DFT results

r2SCAN meta-GGA predicts that SrPbTi2O6 [P4/mmm] (-3% biaxial strain in the (001) plane, other dimensions held) has a mean distance to the nearest neighbour of 2.074 Å, a shortest distance from Pb to its first shell of neighbours of 2.692 Å and a longest distance from Pb to its first shell of neighbours of 2.765 Å. rVV10 predicts that Pt2S3Se [P3m1] (on the lattice of Zr2S3Se) has a mean distance to the nearest neighbour of 2.482 Å and a mean distance from the Pt site to its 6 nearest neighbours of 2.488 Å. GGA-PBE predicts that lanthanum monoselenide [Fm-3m] (using the LaTe cell parameters) has a mean distance to the nearest neighbour of 3.242 Å and a mean distance from the Se site to its 6 nearest neighbours of 3.242 Å. GGA-PBE predicts that AlInPSb [Pmm2] (using the InGaPSb cell parameters) has a mean distance to the nearest neighbour of 2.556 Å and a mean distance from the Al site to its 4 nearest neighbours of 2.567 Å. GGA-PBEsol predicts that CuMnSe7V2 [C2] (using the CuMnV2S7 cell parameters) has a mean distance to the nearest neighbour of 2.347 Å and a mean distance from the Se site to its first shell of neighbours of 2.430 Å. PBE+D3(BJ) predicts that S7SeSn2Ti2 [P3m1] (+1.6% uniaxial deformation along [1-100]) (remark: doubtful: the cells may differ in a second way, such as a distortion that only some of them made, so their differences needn't come from the stated change) has a mean distance to the nearest neighbour of 2.503 Å, a shortest distance from Ti to its first shell of neighbours of 2.411 Å and a longest distance from Ti to its first shell of neighbours of 2.600 Å. PBE+D3(BJ) predicts that PbSeTeZn [Pmm2] (using the CdZnSeTe cell parameters) has a mean distance to the nearest neighbour of 2.829 Å and a mean distance from the Pb site to its 8 nearest neighbours of 3.004 Å. GGA-PBEsol gives beta-Si3N4 [P63/m] (+3% shear strain between [11-20] and [1-100]) a mean distance to the nearest neighbour of 1.736 Å, a shortest distance from Si to its first shell of neighbours of 1.730 Å and a longest distance from Si to its first shell of neighbours of 1.748 Å. GGA-PBE gives a 2D form of Ga2SeTe (uniaxially strained by +4.5% along a shortest lattice vector, transverse dimensions unchanged) a mean distance to the nearest neighbour of 2.545 Å, a height between the outermost atoms of 4.839 Å, a shortest distance from Te to its first shell of neighbours of 2.670 Å and a longest distance from Te to its first shell of neighbours of 2.692 Å. r2SCAN meta-GGA predicts that HfO6Zr2 [P-3m1] (using the Zr2TiO6 cell parameters) has a mean distance to the nearest neighbour of 2.147 Å and a mean distance from the Hf site to its 8 nearest neighbours of 2.158 Å. GGA-PBE gives BaCCd2Se [P3m1] (under biaxial strain of +2% in the (0001) plane, other dimensions fixed) a mean distance to the nearest neighbour of 2.624 Å, a shortest distance from Se to its first shell of neighbours of 2.883 Å and a longest distance from Se to its first shell of neighbours of 2.883 Å. GGA-PBE gives BaNi2P2 [I4/mmm] (under biaxial strain of +2% in the (001) plane, other dimensions fixed) a mean distance to the nearest neighbour of 2.508 Å, a shortest distance from Ba to its first shell of neighbours of 3.452 Å and a longest distance from Ba to its first shell of neighbours of 4.036 Å. GGA-PBE gives Al2InN4Sc [Pm] (using the InGaAl2N4 cell parameters) a mean distance to the nearest neighbour of 1.923 Å and a mean distance from the Sc site to its 4 nearest neighbours of 2.059 Å. DFT-LDA predicts that chalcopyrite silver gallium disulfide (under biaxial strain of +2% in the (001) plane, other dimensions fixed) has a mean distance to the nearest neighbour of 2.361 Å, a shortest distance from Ga to its first shell of neighbours of 2.312 Å and a longest distance from Ga to its first shell of neighbours of 2.312 Å. r2SCAN meta-GGA gives AsNb2P [Pc] (-1.5% uniaxial deformation along [100], cell otherwise fixed) a mean distance to the nearest neighbour of 2.542 Å, a shortest distance from As to its first shell of neighbours of 2.550 Å and a longest distance from As to its first shell of neighbours of 2.606 Å. GGA-PBEsol gives CoFe9Pd2 [P4/mmm] (under biaxial strain of +1.5% in the (001) plane, other dimensions fixed) a mean distance to the nearest neighbour of 2.498 Å, a shortest distance from Pd to its first shell of neighbours of 2.541 Å and a longest distance from Pd to its first shell of neighbours of 3.154 Å.